{"compound": "N-on-O substitutional defect near the amorphous HfO2/amorphous InGa3Zn2O8 heterointerface", "system": "layer: amorphous InGa3Zn2O8, distance from interface 1: 0.1 Å, bonded atoms: 2 Hf + 1 In", "method": "HISS", "remark": "one site in one model; shallow levels aren't counted; includes a wider rearrangement of the stack; a more oxidized form may be more stable", "thermodynamically stable charge state with EF at the valence band maximum of amorphous InGa3Zn2O8 [e]": 5, "stable charge state at the CBM of amorphous InGa3Zn2O8 [e]": -1}
{"compound": "Mg-on-Ga substitutional defect near the amorphous Al2O3/amorphous InGa3Zn2O8 heterointerface", "system": "a-InGa3Zn2O8 side, 0.3 Å from interface 1, site with 4 O nearest neighbors", "method": "r²SCAN", "remark": "one site in one model; shallow levels aren't counted", "thermodynamically stable charge state with EF at the valence band maximum of amorphous InGa3Zn2O8 [e]": 0.00, "stable charge state at the CBM of amorphous InGa3Zn2O8 [e]": -1}